First-principles data

Formula, Space group, Case, Theory, Remark, Magnetic moment [μB/atom]
copper zirconium fluoride CuZrF6, "C2/m, no. 12", "(001) slab, 4.1 Å film", r2SCAN+D3(BJ)-ATM, -, 0.12
MnIr3, Pm-3m, "(111) surface, 8.7 Å film", WC, -, 0.60
V4Fe4Ir5 intermetallic, "I4/m, no. 87", "(100) slab, 4.7 Å film", DFT-PBEsol, doubtful, 0.46
Fe5Co intermetallic, "P-3m1, no. 164", "(11-20) slab, 4.0 Å film", DFT-HSE06, -, 2.75
MnFe3PtNi3 intermetallic, "Imm2, no. 44", -, DFT-HSE06, -, 2.00
ruthenium chromium oxide RuCrO4, "Cmmm, no. 65", "(010) slab, 9.6 Å film", optB86b-vdW, doubtful, 0.35
hafnium titanium vanadium telluride Hf2TiVTe8, "C2/m, no. 12", -, r2SCAN+D3(BJ), -, 0.13
CsRb3Gd4Se8, R-3m, -, DFT-PBEsol, -, 1.75
VAl5 intermetallic, "P6322, no. 182", "(10-10) slab, 12.6 Å film", r2SCAN+D3(BJ), doubtful, 0.16
IrBaSbO6(11-20) surface, "P312, no. 149", 5.3 Å film, GAM, -, 0.00
titanium niobium oxide TiNbO4, "Pmma, no. 51", "(100) slab, 3.9 Å film", DFT (LDA), -, 0.09
Cu2Sr3BaSi4O14, "Cm, no. 8", -, DFT-PBEsol, -, 0.08
zircon-type VTmO4(110) surface, -, 5.0 Å film, DFT-r2SCAN, -, 0.33
lithium gadolinium oxide LiGdO2, "Pnma, no. 62", "(001) slab, 7.9 Å film", DFT-r2SCAN, -, 1.75
Nb5Mo4Fe intermetallic, "P4/mmm, no. 123", "(110) slab, 9.0 Å film", DFT-r2SCAN, -, 0.16
iron hafnium fluoride Fe2HfF8, "I-42m, no. 121", "(110) slab, 3.5 Å film", SOGGA, -, 0.73
CoAl intermetallic, "P3m1, no. 156", -, r2SCAN+rVV10, -, 0.68
AgCo2NiF8, Cmmm, -, LDA+U, not the ground state, 0.75
francium nickel sulfide Fr2Ni3S4, "Fmmm, no. 69", "(110) slab, 7.6 Å film", DFT-r2SCAN, -, 0.15
Ta3Nb2Fe, Cmmm, -, DFT-r2SCAN, -, 0.08
CrPd3Au intermetallic, "C2/c, no. 15", -, DFT-r2SCAN, not the ground state, 0.78
titanium gallium carbide Ti6Ga2C, "Fm-3m, no. 225", "(111) slab, 4.7 Å film", DFT-PBEsol, -, 0.68
MnRh6Al5 intermetallic, "Cmmm, no. 65", "(010) slab, 6.3 Å film", DFT-PBEsol, -, 0.36
Cr2Rh3Pt4 intermetallic, "C2/m, no. 12", "(100) slab, 8.1 Å film", DFT-r2SCAN, not the ground state; doubtful, 0.33